Compound & Symmetry & System & Functional & Result \\
\hline
Sc$_{2}$NiGa$_{2}$ & Amm2 & - & vdW-DF3-opt1 & density of states within about 0.2 eV of the Fermi energy 0.672 states/eV per atom \\
ZrTiIr6 & Fm-3m & +1.6% uniaxial strain along [001] & PBEsol & density of states within about 0.2 eV of the Fermi energy 0.721 states/eV per atom; strain-induced change in total energy 3.173 meV atom⁻¹; axial stress under uniaxial loading (tensile positive) 4.559 GPa \\
Mg$_{2}$Hg$_{3}$SeTe$_{4}$ & Immm & - & vdW-DF2 & density of states within about 0.2 eV of the Fermi energy 0.427 states/eV per atom \\
Ca$_{6}$Cd$_{2}$N & Fm$\bar{3}$m & - & r2SCAN+SOC & density of states within about 0.2 eV of the Fermi energy 0.716 states/eV per atom \\
In$_{4}$BiS$_{3}$ & I4/mmm & at 1.5 GPa & LDA & density of states within about 0.2 eV of the Fermi energy 0.366 states/eV per atom \\
Cr$_{4}$Mn$_{3}$Ru & Pmmm & - & PBEsol & density of states within about 0.2 eV of the Fermi energy 1.590 states/eV per atom \\
TaC & Cmcm & - & SCAN & density of states within about 0.2 eV of the Fermi energy 0.257 states/eV per atom; ⟨v$_{F}$⟩ 7.553 10⁵ m/s \\
V$_{3}$NbMn$_{2}$ & P4/mmm & - & LDA & density of states within about 0.2 eV of the Fermi energy 0.699 states/eV per atom \\
TaW$_{6}$Ru & P4/mmm & - & HSE12s & density of states within about 0.2 eV of the Fermi energy 0.536 states/eV per atom \\
ScC2 & C2/c & - & r²SCAN & density of states within about 0.2 eV of the Fermi energy 0.270 states/eV per atom; G$_{Hill}$ 44.55 GPa; Young's modulus E in the Hill approximation 117.5 GPa; Poisson's ratio from the Hill-averaged bulk and shear moduli 0.319; v$_{L}$ (polycrystal) 7.138 km/s; transverse elastic wave velocity in the polycrystal 3.683 km/s \\
RuMo$_{3}$ & P2$_{1}$/m & at 3 GPa & PBEsol & density of states within about 0.2 eV of the Fermi energy 0.923 states/eV per atom \\
body-centered tetragonal indium & - & - & rVV10 & density of states within about 0.2 eV of the Fermi energy 0.477 states/eV per atom; ⟨v$_{F}$⟩ 13.72 10⁵ m/s \\